| Compound | Space group | Case | Theory | Remark | Result |
|---|---|---|---|---|---|
| the reaction cyclo[C(CC)CHCHCHCH]* → cyclo[C(CC)CCHCHCH]* + H* on Al/Ru-terminated RuAl(110) | - | - | harmonic transition-state theory on RPBE//rev-vdW-DF2 | - | log10 of the forward rate constant in s⁻¹ at 200 °C 8.5; log10 of the forward rate constant in s⁻¹ at 300 °C 9.3; log10 of the forward rate constant in s⁻¹ at 400 °C 9.9; lg(k_rev/s⁻¹) at 300 °C, site-normalised, unit coverages 8.4 |
| zircon (ZrSiO₄) | - | (N_O–N_O) defect complex, charge -1, spin 1/2, about C1 symmetry, nucleus: N with 1 Si at 1.71 Å and 2 Zr at 2.16 to 2.26 Å, part of the defect and with the most spin | DD-PBE0 on HSE06 geometries | this charge is never the stable one | ¹⁴N isotropic hyperfine coupling constant 22.1 MHz; ¹⁴N anisotropic hyperfine constant b (A∥ = a + 2b) 35.7 MHz; quadrupolar coupling constant CQ for nitrogen-14 5.51 MHz; local spin population from Voronoi analysis 0.788 electrons |
| molybdenum (Mo) | Im-3m, cubic | (100) cleavage with H occupying interstitial sites on the fracture plane, 1 H per 2 primitive in-plane unit cells (planar density 5.03 × 10¹⁴ cm⁻²), electrically neutral cell, cleaved between layers initially 1.58 Å apart, H on the relaxed fracture surface | r²SCAN | r2SCAN probably overstates the clean faces' magnetism | vacuum work function (of the face with H) 4.6 eV |
| Zn2SnO4 (P4122) with Al on 6.25% of the Zn sites (1.5×10²¹ cm⁻³) | - | periodic array of neutral dopants, site beside 6 O, at the undoped r2SCAN lattice, site symmetry 2, no spin-orbit coupling | TASK on r2SCAN geometries | the same calculation in HSE06 missed its lab check | optical effective mass along the c axis (undoped host, rigid bands, same electron concentration) 0.482 m0; free-carrier optical mass for light polarized perpendicular to c (rigid-band host, equal electron concentration) 0.489 m0 |
| Mg and Hf co-doped wurtzite AlN (8.33% and 8.33% of cation sites, respectively) | - | (0001)-oriented film at -1% biaxial strain, single Al₄₀Mg₄Hf₄N₄₈ special quasirandom structure, lowest unconstrained polarization-switching path found for 48 formula units | r2SCAN+rVV10 | - | cell volume per cation at the saddle point 21.83 Å^3; transition-state c/a ratio 1.630; calculated band-gap energy (at the transition state) 2.8 eV |
| a-InGaZnO (In:Ga:Zn = 3:2:1) | - | O atom (bonded to 3 In and 1 Ga; 3.38 Å from the defect) at an O vacancy holding one H (charge +1; as H on metal; the missing O was bonded to 1 In, 1 Ga and 1 Zn; nearest metals Ga at 1.8 Å, Zn at 1.9 Å, In at 2.3 Å, Ga at 3.2 Å and Ga at 3.5 Å) | HSE06 on r2SCAN geometries | such values missed their lab check; a learned potential made the glass | ¹⁷O NMR quadrupolar coupling parameter C_Q 2.70 MHz |
| pristine α-Al₂O₃(1-102) | - | etch step CH2F2(g) → CH2F (on 1 Al and 1 O) + F (on 1 Al) (CH2F2 breaking its C-F bond), cell area 1.22 nm² | r2SCAN+rVV10 | - | ZPE correction to the activation energy from the adsorbed state -0.07 eV; transition-state ZPVE relative to that of the separated reactants -0.02 eV; ΔZPE_ads (before reaction) 0.05 eV; ZPE correction to the reaction energy (separated reactants → product) 0.03 eV |
| rhombohedral perovskite lanthanum aluminium oxide | - | V_Al defect, μ_tot(q = 0) = 1 μB, μ_tot(q = -1) = 0 μB | r²SCAN | the same atoms are lower as another defect; one charge is never the lowest (negative U); the spin is unsure; this method missed its lab check | (0/1-) acceptor level above the valence band 0.48 eV; (0/1-) acceptor level below the conduction band 3.91 eV |